- YN (space group #194), mobile holes (h⁺): r²SCAN + SOC Seebeck coefficient S at T = 600 K and doping concentration 1e+18 cm⁻³ 522 μV K⁻¹, Seebeck coefficient S at T = 600 K and doping concentration 1e+19 cm⁻³ 327 μV K⁻¹, Seebeck coefficient S at T = 600 K and doping concentration 1e+20 cm⁻³ 155 μV K⁻¹, Seebeck coefficient S at T = 600 K and doping concentration 1e+21 cm⁻³ 75 μV K⁻¹
- BaAgAuSiTe4 (space group C2), electrons: r²SCAN + SOC (remark: The undoped crystal's own electrons and holes change the coefficient by 10 μV/K or more up to 10¹⁸ per cm³ at 300 K, up to 10¹⁹ at 600 K and up to 10²⁰ at 900 K, and the second set's often at heavier doping and lower temperature too. Those values, of which some even have their sign reversed, hang on the gap, and on giving electrons and holes the same relaxation time. r2SCAN usually makes a gap too narrow. HSE06 gives these bands a gap of 0.44 eV) Seebeck coefficient S at T = 600 K and doping concentration 1e+18 cm⁻³ -26 μV K⁻¹, Seebeck coefficient S at T = 600 K and doping concentration 1e+19 cm⁻³ -233 μV K⁻¹, Seebeck coefficient S at T = 600 K and doping concentration 1e+20 cm⁻³ -140 μV K⁻¹, Seebeck coefficient S at T = 600 K and doping concentration 1e+21 cm⁻³ -55 μV K⁻¹
- wadsleyite (Mg2SiO4) (space group Imma), electrons: r²SCAN + SOC Seebeck coefficient S at T = 600 K and doping concentration 1e+18 cm⁻³ -468 μV K⁻¹, Seebeck coefficient S at T = 600 K and doping concentration 1e+19 cm⁻³ -273 μV K⁻¹, Seebeck coefficient S at T = 600 K and doping concentration 1e+20 cm⁻³ -106 μV K⁻¹
- CaCl2-type CaBr2, electron transport: r²SCAN + SOC Seebeck coefficient S at T = 600 K and doping concentration 1e+18 cm⁻³ -592 μV K⁻¹, Seebeck coefficient S at T = 600 K and doping concentration 1e+19 cm⁻³ -395 μV K⁻¹, Seebeck coefficient S at T = 600 K and doping concentration 1e+20 cm⁻³ -215 μV K⁻¹, Seebeck coefficient S at T = 600 K and doping concentration 1e+21 cm⁻³ -115 μV K⁻¹
- HfZrO4 (space group #2), mobile holes (h⁺): HSE06 + SOC Seebeck coefficient S at T = 600 K and doping concentration 1e+18 cm⁻³ 749 μV K⁻¹, Seebeck coefficient S at T = 600 K and doping concentration 1e+19 cm⁻³ 551 μV K⁻¹, Seebeck coefficient S at T = 600 K and doping concentration 1e+20 cm⁻³ 353 μV K⁻¹, Seebeck coefficient S at T = 600 K and doping concentration 1e+21 cm⁻³ 157 μV K⁻¹
- Ag2BeGeSe4 (space group #82), mobile holes (h⁺): HSE06 + SOC Seebeck coefficient S at T = 600 K and doping concentration 1e+18 cm⁻³ 626 μV K⁻¹, Seebeck coefficient S at T = 600 K and doping concentration 1e+19 cm⁻³ 431 μV K⁻¹, Seebeck coefficient S at T = 600 K and doping concentration 1e+20 cm⁻³ 256 μV K⁻¹, Seebeck coefficient S at T = 600 K and doping concentration 1e+21 cm⁻³ 131 μV K⁻¹
- stibnite (Sb2S3), mobile holes (h⁺): r²SCAN + SOC Seebeck coefficient S at T = 600 K and doping concentration 1e+18 cm⁻³ 686 μV K⁻¹, Seebeck coefficient S at T = 600 K and doping concentration 1e+19 cm⁻³ 488 μV K⁻¹, Seebeck coefficient S at T = 600 K and doping concentration 1e+20 cm⁻³ 297 μV K⁻¹, Seebeck coefficient S at T = 600 K and doping concentration 1e+21 cm⁻³ 129 μV K⁻¹
- C10H16Ag2I4N4 (space group #2), mobile holes (h⁺): r²SCAN + SOC Seebeck coefficient S at T = 600 K and doping concentration 1e+18 cm⁻³ 679 μV K⁻¹, Seebeck coefficient S at T = 600 K and doping concentration 1e+19 cm⁻³ 481 μV K⁻¹, Seebeck coefficient S at T = 600 K and doping concentration 1e+20 cm⁻³ 282 μV K⁻¹, Seebeck coefficient S at T = 600 K and doping concentration 1e+21 cm⁻³ 82 μV K⁻¹
- Na2GeS3 (space group #14), mobile holes (h⁺): r²SCAN + SOC Seebeck coefficient S at T = 600 K and doping concentration 1e+18 cm⁻³ 641 μV K⁻¹, Seebeck coefficient S at T = 600 K and doping concentration 1e+19 cm⁻³ 443 μV K⁻¹, Seebeck coefficient S at T = 600 K and doping concentration 1e+20 cm⁻³ 253 μV K⁻¹, Seebeck coefficient S at T = 600 K and doping concentration 1e+21 cm⁻³ 102 μV K⁻¹
- Ba2Ca2P2Se (space group #139), mobile holes (h⁺): HSE06 + SOC Seebeck coefficient S at T = 600 K and doping concentration 1e+18 cm⁻³ 613 μV K⁻¹, Seebeck coefficient S at T = 600 K and doping concentration 1e+19 cm⁻³ 415 μV K⁻¹, Seebeck coefficient S at T = 600 K and doping concentration 1e+20 cm⁻³ 221 μV K⁻¹, Seebeck coefficient S at T = 600 K and doping concentration 1e+21 cm⁻³ 75 μV K⁻¹
- Mg6HfS8 (space group Fm-3m), electrons: r²SCAN + SOC Seebeck coefficient S at T = 600 K and doping concentration 1e+18 cm⁻³ -728 μV K⁻¹, Seebeck coefficient S at T = 600 K and doping concentration 1e+19 cm⁻³ -529 μV K⁻¹, Seebeck coefficient S at T = 600 K and doping concentration 1e+20 cm⁻³ -331 μV K⁻¹, Seebeck coefficient S at T = 600 K and doping concentration 1e+21 cm⁻³ -135 μV K⁻¹
- Cu2C3N3H3I2 (space group #36), mobile holes (h⁺): r²SCAN + SOC (remark: The undoped crystal's own electrons and holes change the coefficient by 10 μV/K or more up to 10¹⁹ per cm³ at 900 K, and the second set's often at heavier doping and lower temperature too. Those values hang on the gap, and on giving electrons and holes the same relaxation time. r2SCAN usually makes a gap too narrow. HSE06 gives these bands a gap of 2.00 eV) Seebeck coefficient S at T = 600 K and doping concentration 1e+18 cm⁻³ 722 μV K⁻¹, Seebeck coefficient S at T = 600 K and doping concentration 1e+19 cm⁻³ 525 μV K⁻¹, Seebeck coefficient S at T = 600 K and doping concentration 1e+20 cm⁻³ 328 μV K⁻¹, Seebeck coefficient S at T = 600 K and doping concentration 1e+21 cm⁻³ 143 μV K⁻¹
- LiNbO2 (space group P63/mmc), electrons: r²SCAN + SOC Seebeck coefficient S at T = 600 K and doping concentration 1e+18 cm⁻³ -793 μV K⁻¹, Seebeck coefficient S at T = 600 K and doping concentration 1e+19 cm⁻³ -595 μV K⁻¹, Seebeck coefficient S at T = 600 K and doping concentration 1e+20 cm⁻³ -399 μV K⁻¹, Seebeck coefficient S at T = 600 K and doping concentration 1e+21 cm⁻³ -216 μV K⁻¹
- RbLaO2 (space group R-3m), holes: r²SCAN + SOC Seebeck coefficient S at T = 600 K and doping concentration 1e+18 cm⁻³ 809 μV K⁻¹, Seebeck coefficient S at T = 600 K and doping concentration 1e+19 cm⁻³ 611 μV K⁻¹, Seebeck coefficient S at T = 600 K and doping concentration 1e+20 cm⁻³ 414 μV K⁻¹, Seebeck coefficient S at T = 600 K and doping concentration 1e+21 cm⁻³ 226 μV K⁻¹
- YBiO3 (space group #12), electron transport: HSE06 + SOC Seebeck coefficient S at T = 600 K and doping concentration 1e+18 cm⁻³ -631 μV K⁻¹, Seebeck coefficient S at T = 600 K and doping concentration 1e+19 cm⁻³ -433 μV K⁻¹, Seebeck coefficient S at T = 600 K and doping concentration 1e+20 cm⁻³ -241 μV K⁻¹, Seebeck coefficient S at T = 600 K and doping concentration 1e+21 cm⁻³ -92 μV K⁻¹
- MgHg3Te4 (space group I-42m), holes: r²SCAN + SOC (remark: The undoped crystal's own electrons and holes change the coefficient by 10 μV/K or more up to 10¹⁸ per cm³ at 300 K, up to 10¹⁹ at 600 K and up to 10¹⁹ at 900 K, and the second set's often at heavier doping and lower temperature too. Those values, of which some even have their sign reversed, hang on the gap, and on giving electrons and holes the same relaxation time. r2SCAN usually makes a gap too narrow. HSE06 gives these bands a gap of 0.54 eV) Seebeck coefficient S at T = 600 K and doping concentration 1e+18 cm⁻³ -53 μV K⁻¹, Seebeck coefficient S at T = 600 K and doping concentration 1e+19 cm⁻³ 312 μV K⁻¹, Seebeck coefficient S at T = 600 K and doping concentration 1e+20 cm⁻³ 176 μV K⁻¹, Seebeck coefficient S at T = 600 K and doping concentration 1e+21 cm⁻³ 62 μV K⁻¹
- BaGa(BO3)F2 (space group #176), electron transport: r²SCAN + SOC Seebeck coefficient S at T = 600 K and doping concentration 1e+18 cm⁻³ -493 μV K⁻¹, Seebeck coefficient S at T = 600 K and doping concentration 1e+19 cm⁻³ -297 μV K⁻¹, Seebeck coefficient S at T = 600 K and doping concentration 1e+20 cm⁻³ -125 μV K⁻¹
- As2TeSe2 (space group R3m), electrons: HSE06 + SOC Seebeck coefficient S at T = 600 K and doping concentration 1e+18 cm⁻³ -486 μV K⁻¹, Seebeck coefficient S at T = 600 K and doping concentration 1e+19 cm⁻³ -304 μV K⁻¹, Seebeck coefficient S at T = 600 K and doping concentration 1e+20 cm⁻³ -158 μV K⁻¹, Seebeck coefficient S at T = 600 K and doping concentration 1e+21 cm⁻³ -89 μV K⁻¹
- MoO3 (space group #7), electron transport: HSE06 + SOC Seebeck coefficient S at T = 600 K and doping concentration 1e+18 cm⁻³ -623 μV K⁻¹, Seebeck coefficient S at T = 600 K and doping concentration 1e+19 cm⁻³ -425 μV K⁻¹, Seebeck coefficient S at T = 600 K and doping concentration 1e+20 cm⁻³ -227 μV K⁻¹, Seebeck coefficient S at T = 600 K and doping concentration 1e+21 cm⁻³ -51 μV K⁻¹
- ZnIn2Te2S2 (space group #1), electron transport: r²SCAN + SOC Seebeck coefficient S at T = 600 K and doping concentration 1e+18 cm⁻³ -369 μV K⁻¹, Seebeck coefficient S at T = 600 K and doping concentration 1e+19 cm⁻³ -185 μV K⁻¹, Seebeck coefficient S at T = 600 K and doping concentration 1e+20 cm⁻³ -93 μV K⁻¹
- YAlSi (space group #63), electron transport: r²SCAN + SOC (remark: The undoped crystal's own electrons and holes change the coefficient by 10 μV/K or more up to 10²¹ per cm³ at 300 K, up to 10²¹ at 600 K and up to 10²¹ at 900 K, and the second set's often at heavier doping and lower temperature too. Those values, of which some even have their sign reversed, hang on the overlap, and on giving electrons and holes the same relaxation time. r2SCAN can close a real gap) Seebeck coefficient S at T = 600 K and doping concentration 1e+18 cm⁻³ 7 μV K⁻¹, Seebeck coefficient S at T = 600 K and doping concentration 1e+19 cm⁻³ 7 μV K⁻¹, Seebeck coefficient S at T = 600 K and doping concentration 1e+20 cm⁻³ 8 μV K⁻¹, Seebeck coefficient S at T = 600 K and doping concentration 1e+21 cm⁻³ 8 μV K⁻¹
- CsTaB2O6 (space group #31), electron transport: HSE06 + SOC Seebeck coefficient S at T = 600 K and doping concentration 1e+18 cm⁻³ -586 μV K⁻¹, Seebeck coefficient S at T = 600 K and doping concentration 1e+19 cm⁻³ -390 μV K⁻¹, Seebeck coefficient S at T = 600 K and doping concentration 1e+20 cm⁻³ -211 μV K⁻¹, Seebeck coefficient S at T = 600 K and doping concentration 1e+21 cm⁻³ -76 μV K⁻¹
- BiGaS3 (space group Ama2), electrons: HSE06 + SOC Seebeck coefficient S at T = 600 K and doping concentration 1e+18 cm⁻³ -512 μV K⁻¹, Seebeck coefficient S at T = 600 K and doping concentration 1e+19 cm⁻³ -318 μV K⁻¹, Seebeck coefficient S at T = 600 K and doping concentration 1e+20 cm⁻³ -157 μV K⁻¹, Seebeck coefficient S at T = 600 K and doping concentration 1e+21 cm⁻³ -72 μV K⁻¹
- wolframite-type MgWO4, electron transport: r²SCAN + SOC Seebeck coefficient S at T = 600 K and doping concentration 1e+18 cm⁻³ -760 μV K⁻¹, Seebeck coefficient S at T = 600 K and doping concentration 1e+19 cm⁻³ -562 μV K⁻¹, Seebeck coefficient S at T = 600 K and doping concentration 1e+20 cm⁻³ -366 μV K⁻¹, Seebeck coefficient S at T = 600 K and doping concentration 1e+21 cm⁻³ -185 μV K⁻¹